Calculated properties

With PBE0-D3(BJ)//ωB97X-D3(BJ), we obtain for the gas-phase dissociative ionization e⁻ + Te(NMe2)2 → Te(NMe2)⁺ + NMe2 + 2 e⁻ (remark: not checked against measurements) a thermodynamic threshold energy at 0 K of 9.13 eV.
With r²SCAN+rVV10, we obtain for a free-standing (001) film of 6 cation layers cut from polar orthorhombic (Pca21) ZrO2 (polar axis c, with 1 × (F⁻ added on the positive face and H⁺ added on the negative face) per 27 Å² cell) (remark: not checked against measurements; rough, as the bare film leaves this phase) a reaction energy relative to the bare film per pair of charges added to the surfaces, with uptake of HF (negative if favorable) of -1.890 eV.
Calculations on OH⁻-induced Si–Si bond breaking in water at Si(OH)-Si underneath the dimer of the H-passivated Si9 cage mimicking Si(100) (3 added explicit waters, c(etchant) = 1 mol/L, along the associative path) with ωB97M-V/SMD//B3LYP-D4 (remark: this method missed its lab check) yield an electronic energy of the exit-channel complex relative to the separated-reactant asymptote of -159.7 kJ mol⁻¹.
With optB88-vdW//rev-vdW-DF2, we obtain for the reaction Rh(Me-amd)* → Rh* + Me-amd* on Al/Rh-terminated RhAl(110) (Me-amd: N,N'-dimethylacetamidinate) (remark: this method puts whole depositions too far uphill) a ΔE_rxn (species adsorbed separately) of -0.11 eV.
With ωB97M-V/SMD//B3LYP-D4, we obtain for the second intermediate in the aqueous cleavage of the Si-O bond of Si(OH)2F-OSi(OH)3 (a cluster model of SiO2) by HF with H3O⁺ (3 further explicit waters, etchant at 1 mol/L, its parts already together, associative path; at this point: adduct) a Si-O WBO (bond to leaving group) of 0.39, a net atomic charge of the silicon centre from intrinsic atomic orbitals of 1.99 e and an IAO-derived partial atomic charge on the O being displaced of -0.87 e.
Calculations on gaseous ZnMe(CH2SiMe3)⁻ (doublet, anion of: methyl(trimethylsilylmethyl)zinc) with ωB97X-D3(BJ) (remark: more diffuse functions might bind the anion more; the ion is at best metastable) yield a zero-point vibrational energy (ZPVE) of 4.659 eV.
With ωB97M-V//ωB97X-D3(BJ), we obtain for the reaction NbF₃Cl₂(g) + e⁻ → NbF₂Cl₂⁻(g) + F(g) (remark: not checked against measurements; a ground state's spin is unsure) a thermodynamic threshold energy at 0 K of 2.77 eV.
With r2SCAN, we obtain for an arsenic-on-boron antisite in cubic BAs (F4̄3m, no. 216) (most stable geometry for each charge state) (remark: not checked against measurements) a ΔV_rel (q = +1, E_F = E_V) of 18.1 Å^3, a relaxation volume (charge state +1, electron reservoir at the CBM) of 17.0 Å^3, a change in formation energy per unit tensile biaxial strain in the (001) plane for charge state +1 with the Fermi level at the valence band maximum of -245 meV/% and a formation energy strain slope, uniaxial tension ∥ [110], q = +1, E_F − E_VBM = 0 of -120 meV/%.
Calculations on dissociation of adsorbed CH₃C(CH₂)CH₂ into CH₃C(CH)CH₂* and H* on Si-terminated Mo₃Si(110) with rev-vdW-DF2 (remark: not checked against measurements) yield a ΔE_rxn (species adsorbed separately) of 0.21 eV.
With r2SCAN, we obtain for an In atom (bonded to 5 O and 1 H; to 5 O without the defect; 1.90 Å from the defect) at interstitial H (charge -1; as H on metal; nearest metals Zn at 1.7 Å, In at 1.9 Å, In at 2.9 Å, Zn at 3.1 Å and In at 3.5 Å) in amorphous indium gallium zinc oxide with an atomic ratio of In:Ga:Zn = 5:1:3 (remark: such values missed their lab check, which had only other elements; a learned potential made the glass; usually not the lowest form at this charge; includes a lasting rearrangement of the glass) a C_Q(¹¹⁵In) of 210 MHz and an EFG tensor asymmetry of 0.30.
With ωB97M-V//r²SCAN+rVV10, we obtain for an inhibitor layer of CF3COOH (bound by CF3COOH + OH* → C2O2F3* + H2O) on SiOCH, modeled as methylated amorphous SiO₂ with 2.8 Si-CH₃ and 1.4 OH per nm² (1.45 nm² periodic slab model) (remark: r2SCAN+rVV10 missed its lab check on layers' densities and losses; another form might fill its gaps; one patch of a glass that a learned potential made; the slab may have a lower form; this layer may not form) a saturation coverage θ_sat (filled until no sites remain or further molecules gain over 0.5 eV less than the first) of 0.7 molecules per nm².
Calculations on CH₂OH_ads → CH₂_ads + OH_ads on Mo₂N(001) (β phase, Mo/N surface termination) with rev-vdW-DF2 yield a TS C···O distance (bond cleavage) of 1.90 Å, a transition-state imaginary-mode wavenumber with immobile slab atoms, sign dropped of 409 cm^-1, a Q_ads^TS (Bader, net) of -0.70 e and a zero-point energy contribution to the forward activation barrier of -0.08 eV.